DFT results

According to the study of doping limits (r2SCAN+rVV10, against HSE06's band edges), rhombohedral Ge4TeSe3 (R3m) has a p-type Fermi level limit above Ev of -0.70 eV.

At the the study of doping limits (r2SCAN, against HSE06's band edges) level, SrCa2O3 (P-3m1) shows a p-type Fermi level limit above Ev of 0.09 eV and an n-type Fermi-level pinning position below the conduction band edge of 0.11 eV.

At the the study of doping limits (r2SCAN, against HSE06's band edges) level, triclinic TaSbO4 (P-1) shows a p-type Fermi level limit above Ev of 1.47 eV.

According to the study of doping limits (r2SCAN+rVV10, against HSE06's band edges), CH3ON5 (Cc) has a p-type Fermi level limit above Ev of 2.67 eV.

According to the study of doping limits (r2SCAN+rVV10, against HSE06's band edges), LiGeSbSe3 (P1) has a p-type Fermi level limit above Ev of 0.11 eV and an n-type Fermi-level pinning position below the conduction band edge of 0.57 eV.

According to the study of doping limits (r2SCAN, against HSE06's band edges), monoclinic LiAc2TaO6 (P2_1/c) has a p-type Fermi level limit above Ev of 1.59 eV and an n-type Fermi-level pinning position below the conduction band edge of 0.80 eV.

According to the study of doping limits (r2SCAN, against HSE06's band edges), monoclinic YScO2(O2) (Cm) has a p-type Fermi level limit above Ev of 0.22 eV.

According to the study of doping limits (r2SCAN+rVV10, against HSE06's band edges), Mg2ZnS3 (Cmc21) has a p-type Fermi level limit above Ev of 0.21 eV and an n-type Fermi-level pinning position below the conduction band edge of 0.36 eV.

At the the study of doping limits (r2SCAN, against HSE06's band edges) level, tetragonal AgMg2GaTe4 (I-4) shows a p-type Fermi level limit above Ev of 0.46 eV and an n-type Fermi-level pinning position below the conduction band edge of 0.611 eV.

According to the study of doping limits (r2SCAN, against HSE06's band edges), Ba2TiSnO6 (Fm-3m) has a p-type Fermi level limit above Ev of 0.94 eV, an n-type Fermi-level pinning position below the conduction band edge of 0.89 eV and a lesser of the p-type doping limit above EV and the n-type doping limit below EC of 0.89 eV.

According to the study of doping limits (r2SCAN, against HSE06's band edges), cubic ZrAgIn (F-43m) has a p-type Fermi level limit above Ev of 0.21 eV.

According to the study of doping limits (r2SCAN, against HSE06's band edges), orthorhombic AgMg2InSe4 (Pmn2_1) has a p-type Fermi level limit above Ev of 0.76 eV and an n-type Fermi-level pinning position below the conduction band edge of 0.241 eV.

At the the study of doping limits (r2SCAN, against HSE06's band edges) level, tetragonal BaNd2S4 (I-42d) shows a p-type Fermi level limit above Ev of 1.43 eV and an n-type Fermi-level pinning position below the conduction band edge of 0.12 eV.

According to the study of doping limits (r2SCAN, against HSE06's band edges), double perovskite lanthanum zinc titanate has a p-type Fermi level limit above Ev of 1.59 eV.

According to the study of doping limits (r2SCAN, against HSE06's band edges), trigonal BaSnTeO6 (P312) has a p-type Fermi level limit above Ev of 1.91 eV and an n-type Fermi-level pinning position below the conduction band edge of 0.21 eV.

At the the study of doping limits (r2SCAN+rVV10, against HSE06's band edges) level, orthorhombic RbKTe2 (Pmc2_1) shows a p-type Fermi level limit above Ev of -0.74 eV.